r2SCAN+rVV10 predicts that free-standing GeO2(100) (α-PbO2-type parent phase, Pbcn, No. 60, thickness of 6 cation layers) (Miller indices referred to a 4.3 × 5.3 × 4.8 Å cell, 1 H2O adsorbed per 25 Å² surface cell on each side) (remark: not checked against measurements) has an average bond distance in metal layer 1 counting inward from the surface (mean of top and bottom) of 1.857 angstrom, an average bond distance in metal layer 2 counting inward from the surface (mean of top and bottom) of 1.885 angstrom and an average bond distance in metal layer 3 counting inward from the surface (mean of top and bottom) of 1.891 angstrom.
r2SCAN+rVV10 gives an unsupported (101) nanosheet comprising 5 cationic layers of t-ZrO2 (P42/nmc) (hkl in the 3.6 × 3.6 × 5.2 Å cell setting, NH-for-O substitution at 4 per 45 Å² on each face) (remark: not checked against measurements; sensitive to the arrangement of H) an avg. bond length (cation layer no. 1 from the higher-vacuum-level surface) of 2.146 angstrom, an avg. bond length (cation layer no. 2 from the higher-vacuum-level surface) of 2.154 angstrom, an avg. bond length (cation layer no. 3 from the higher-vacuum-level surface) of 2.141 angstrom, an avg. bond length (cation layer no. 4 from the higher-vacuum-level surface) of 2.154 angstrom and an avg. bond length (cation layer no. 5 from the higher-vacuum-level surface) of 2.145 angstrom.